First-principles data

r²SCAN gives F8Hg2Os (P-1) a magnetic moment per atom of 0.00 μB/atom.

r²SCAN predicts that CoNiP2Sr (I-4m2) has a magnetic moment per atom of 0.00 μB/atom.

r²SCAN gives Ba2CaCu2MoO8 (P4/mmm) a magnetic moment per atom of 0.00 μB/atom.

r²SCAN+U gives LiCoP2O7 (P1) a magnetic moment per atom of 0.00 μB/atom.